First-principles data

[RPBE//r2SCAN+rVV10] hydroxylated ZrO2 (monoclinic) (-111), 4.5 bridging OH/nm^2, reaction O-H* + Hf(NMe2)4 → O-Hf(NMe2)3* + HNMe2 (first ligand exchange), 1.33 nm² simulation cell (remark: not checked against measurements): adsorption energy before reaction (negative if bound) = 0.82 eV, reaction energy (from the separated reactants to the separated products) = -0.33 eV, reaction energy (from the separated reactants to the separated products, at the best site found) = -0.85 eV, reaction energy (from the separated reactants to the adsorbed products, before desorption) = 0.37 eV, desorption energy of the gaseous product = -0.70 eV
[r2SCAN+rVV10] Si0.5Ge0.5(100)-(2×1), with one H on each dimer atom, reaction Si-H* + Ti(OiPr)4 → Si-Ti(OiPr)3* + iPrOH (ligand exchange on a hydrogen-ended surface), 1.22 nm² cell (remark: not checked against measurements; one random arrangement of the alloy): adsorption energy before reaction (negative if bound) = -0.80 eV, reaction energy (from the separated reactants to the separated products) = 0.44 eV, reaction energy (from the separated reactants to the adsorbed products, before desorption) = -0.04 eV, desorption energy of the gaseous product = 0.48 eV
[HSE06-D3(BJ)//r2SCAN+rVV10] MgCl2(10-14) surface, ligand transfer Cl* + Sn(acac)2 → acac* + SnCl(acac), which hands acac to a top Mg atom (originally bonded to 5 Cl), in-plane supercell area: 1.56 nm2 (remark: not checked against measurements): adsorption energy before reaction (negative if bound) = -1.79 eV, reaction energy (from the separated reactants to the separated products) = -0.65 eV, reaction energy (from the separated reactants to the adsorbed products, before desorption) = -1.28 eV, desorption energy of the gaseous product = 0.62 eV
[ωB97M-V//r2SCAN+rVV10 with a CCSD(T) cluster correction] OH-terminated α-cristobalite SiO2(101), 4.9 single SiOH/nm², reaction O-SiH(NMe2)2* + N2O → O-Si(NMe2)2(OH)* + N2 (oxidant's insertion; following O-H* + SiH(NMe2)3 → O-SiH(NMe2)2* + HNMe2; the grafted Si is bonded to one O of the surface), 1.63 nm² simulation cell (remark: not checked against measurements): adsorption energy before reaction (negative if bound) = -0.36 eV, reaction energy (from the separated reactants to the separated products) = -4.63 eV, reaction energy (from the separated reactants to the adsorbed products, before desorption) = -4.80 eV, desorption energy of the gaseous product = 0.17 eV
[RPBE//r2SCAN+rVV10] Si(100)-(2×1), with one Cl on each dimer atom, etch step (*Si)SiCl3 + HCl(g) → *SiH + SiCl4(g) (HCl breaking the last Si-Si back bond; once the site has reacted with 2 Cl2), 1.18 nm² cell (remark: not checked against measurements; includes the strain of a crowded layer): adsorption energy before reaction (negative if bound) = 0.05 eV, reaction energy (from the separated reactants to the separated products) = -4.33 eV
[ωB97M-V//r2SCAN+rVV10] pristine monoclinic HfO2(-111), etch step CH3F(g) → CH3 (on 1 O) + F (on 1 Hf) (CH3F breaking its C-F bond), in-plane supercell area: 1.31 nm2 (remark: not checked against measurements): adsorption energy before reaction (negative if bound) = -0.80 eV, reaction energy (from the separated reactants to the product) = -2.11 eV
[r2SCAN+rVV10] clean GaN(0001)-(2×2) surface with Ga adatoms, reaction H2(g) → H* + H* (dissociative adsorption; H goes to the Ga adatom and H to the Ga rest atom) at an adatom and the nearest rest atom (bare Ga and bare Ga), 1.05 nm² simulation cell (remark: not checked against measurements): adsorption energy before reaction (negative if bound) = -0.21 eV, reaction energy (from the separated reactants to the product) = -1.28 eV
[HSE06-D3(BJ)//r2SCAN+rVV10] NH2/NH-terminated β-Si3N4(0001) (6.0 and 6.0 nm⁻², respectively), etch step (*N)2(*NH)SiF + FNO(g) → (*N)2SiF2 + *NH(NO) (FNO breaking the Si-N back bond (to *NH)), in-plane supercell area: 1.50 nm2 (remark: not checked against measurements): adsorption energy before reaction (negative if bound) = -0.12 eV, reaction energy (from the separated reactants to the product) = 0.76 eV
[HSE06-D3(BJ)//r2SCAN+rVV10] H-terminated AlN(0001)-(2×2) with N adatoms, reaction In(CH3)3(g) + H* → In(CH3)2* + CH4(g) (exchange with a surface group; the molecule's C atom bonds to the surface group's H atom, and the rest of the molecule stays on the surface) at a surface N adatom, 1.00 nm² simulation cell (remark: not checked against measurements): adsorption energy before reaction (negative if bound) = -1.24 eV, reaction energy (from the separated reactants to the separated products) = -1.06 eV, reaction energy (from the separated reactants to the adsorbed products, before desorption) = -1.22 eV, desorption energy of the gaseous product = 0.16 eV
[ωB97M-V//r2SCAN+rVV10] clean GaN:In (10-10) (one In on the closest like outermost-layer site not bonded to the site of interest), reaction NH3(g) → NH2* + H* (dissociative adsorption; NH2 goes to the Ga atom and H to the N atom) at two bonded surface atoms (bare Ga and bare N), 1.32 nm² simulation cell (remark: not checked against measurements; the adsorbed state is at another site): adsorption energy before reaction (negative if bound) = -1.63 eV
[ωB97M-V//r2SCAN+rVV10] H-covered 2×2 InP(001) surface, reaction Al(CH3)3(g) + H* → Al(CH3)2* + CH4(g) (exchange with a surface group; the molecule's C atom bonds to the surface group's H atom, and the rest of the molecule stays on the surface) at a surface P atom, one hydrogen atom per dimer, 1.39 nm² surface cell (remark: not checked against measurements): adsorption energy before reaction (negative if bound) = -1.13 eV, reaction energy (from the separated reactants to the separated products) = -0.90 eV, reaction energy (from the separated reactants to the adsorbed products, before desorption) = -1.15 eV, desorption energy of the gaseous product = 0.24 eV
[RPBE//r2SCAN+rVV10] OH-terminated α-Al2O3(0001) with a bridging-OH coverage of 15.3 per nm², reaction O-SiMe3* + ZnEt2 → O-ZnEt* + SiMe3Et (inhibitor's displacement; following O-H* + SiMe3(NMe2) → O-SiMe3* + HNMe2; the grafted Si is bonded to one O of the surface), 1.37 nm² simulation cell (remark: not checked against measurements): adsorption energy before reaction (negative if bound) = 0.61 eV, reaction energy (from the separated reactants to the separated products) = -0.36 eV, reaction energy (from the separated reactants to the separated products, at the best site found) = -0.62 eV, reaction energy (from the separated reactants to the adsorbed products, before desorption) = 0.01 eV, desorption energy of the gaseous product = -0.37 eV
[rev-vdW-DF2//r2SCAN+rVV10] β-Ga2O3(010) slab with a fluorinated surface holding 11.6 F per nm², ligand transfer F* + Al(CH3)3 → CH3* + AlF(CH3)2, which hands CH3 to a top Ga atom (originally bonded to 3 F and 2 O; already with 2 CH3 in place of as many F; already 2.8 Å from its original site), in-plane supercell area: 1.37 nm2 (remark: not checked against measurements; the surface is metastable, as it has a lower form): adsorption energy before reaction (negative if bound) = -1.17 eV
[rev-vdW-DF2//r2SCAN+rVV10] H/Ge(001)-(2×1), H-covered everywhere but the reaction site, reaction BH3(g) → BH2* + H* (dissociative adsorption) at the two atoms of one dimer (bare Ge and bare Ge), 2.56 nm² simulation cell (remark: not checked against measurements): adsorption energy before reaction (negative if bound) = -1.24 eV
[HSE06-D3(BJ)//r2SCAN+rVV10] clean Si(001)-2×1, with one Sn atom just under the site, reaction GeH4(g) → GeH3* + H* (dissociative adsorption) at the two atoms of one dimer (bare Si and bare Si), 2.36 nm² cell (remark: not checked against measurements): adsorption energy before reaction (negative if bound) = -0.49 eV, reaction energy (from the separated reactants to the product) = -2.44 eV
[rev-vdW-DF2//r2SCAN+rVV10] fluorinated bixbyite Y2O3(111), with 3.1 bridging F per nm², etch step *YF2 + HCl(g) → *YF2-Cl + H (on 1 O) (HCl splitting its H-Cl bond), 1.94 nm² cell (remark: not checked against measurements): adsorption energy before reaction (negative if bound) = -0.36 eV, reaction energy (from the separated reactants to the product) = -1.56 eV
[ωB97M-V//r2SCAN+rVV10] anatase TiO2(001) with a terminal hydroxyl coverage of 4.7 OH/nm², reaction O-H* + SiCl4 → O-SiCl3* + HCl (first ligand exchange), 1.28 nm² simulation cell (remark: not checked against measurements; a more strongly bound state lies off this path): adsorption energy before reaction (negative if bound) = -0.51 eV
[rev-vdW-DF2//r2SCAN+rVV10] clean GaAs(001) β2(2×4), reaction GaCl3(g) → GaCl2* + Cl* (dissociative adsorption; GaCl2 goes to the Ga atom and Cl to the As atom) at a threefold atom at the trench's edge and the dimer atom that it bears (bare Ga and bare As), 2.55 nm² simulation cell (remark: not checked against measurements): adsorption energy before reaction (negative if bound) = -1.41 eV, reaction energy (from the separated reactants to the product, at the best site found) = -1.05 eV
[HSE06-D3(BJ)//r2SCAN+rVV10] hydroxylated wurtzite ZnO(0001) with 5.6 bridging OH/nm², reaction OH* + aniline → NHPh* + H2O (surface group's replacement), 1.08 nm² simulation cell (remark: not checked against measurements; a more strongly bound state lies off this path; the polar slab has an unscreened field): adsorption energy before reaction (negative if bound) = -1.71 eV
[ωB97M-V//r2SCAN+rVV10] clean Al0.5Ga0.5N (10-10), reaction NH3(g) → NH2* + H* (dissociative adsorption; NH2 goes to the Ga atom and H to the N atom) at two bonded surface atoms (bare Ga and bare N), 1.27 nm² simulation cell (remark: not checked against measurements; one random arrangement of the alloy; the adsorbed state is at another site): adsorption energy before reaction (negative if bound) = -1.92 eV
[ωB97M-V//r2SCAN+rVV10] clean GaN:Al (10-10) (one Al on the closest like outermost-layer site not bonded to the site of interest), reaction NH3(g) → NH2* + H* (dissociative adsorption; NH2 goes to the Ga atom and H to the N atom) at two bonded surface atoms (bare Ga and bare N), 1.32 nm² simulation cell (remark: not checked against measurements; the adsorbed state is at another site): adsorption energy before reaction (negative if bound) = -1.94 eV
[rev-vdW-DF2//r2SCAN+rVV10] otherwise uncovered (10-10) surface of Al0.25Ga0.75N, reaction NH3(g) + CH3* → NH2* + CH4(g) (exchange with a surface group; the molecule's H atom bonds to the surface group's C atom, and the rest of the molecule stays on the surface) at a surface Ga atom, H adsorbed on a neighbouring N atom, 1.29 nm² slab cell (remark: not checked against measurements; one random arrangement of the alloy): adsorption energy before reaction (negative if bound) = -1.53 eV, reaction energy (from the separated reactants to the separated products) = -0.43 eV, reaction energy (from the separated reactants to the adsorbed products, before desorption) = -0.63 eV, desorption energy of the gaseous product = 0.20 eV
[ωB97M-V//r2SCAN+rVV10] otherwise H-saturated 4H-SiC(11-20), reaction SiH3Cl(g) → SiH3* + Cl* (dissociative adsorption; SiH3 goes to the C atom and Cl to the Si atom) at two bonded surface atoms (bare Si and bare C), 1.07 nm² simulation cell (remark: not checked against measurements): adsorption energy before reaction (negative if bound) = -0.72 eV, reaction energy (from the separated reactants to the product) = -2.86 eV
[HSE06-D3(BJ)//r2SCAN+rVV10] YF3(010) surface, ligand transfer F* + AlCl(CH3)2 → CH3* + AlFCl(CH3), which hands CH3 to a top Y atom (originally bonded to 8 F), in-plane supercell area: 1.66 nm2 (remark: not checked against measurements): adsorption energy before reaction (negative if bound) = -1.60 eV, reaction energy (from the separated reactants to the separated products) = 0.93 eV, reaction energy (from the separated reactants to the adsorbed products, before desorption) = -1.19 eV, desorption energy of the gaseous product = 2.12 eV